Computed values

We ran PET-OMat-S+D3(BJ) (machine-learned potential) on Ag₃LiNa₂C₆ (R32, rhombohedral) and found that its lowest ω_opt(Γ) (< 0 if imaginary) is 29.97 cm-1.
We ran MACE-MPA-0 (machine-learned potential) on BaMnZnF6 (P312) and found that its lowest ω_opt(Γ) (< 0 if imaginary) is 56.14 cm-1.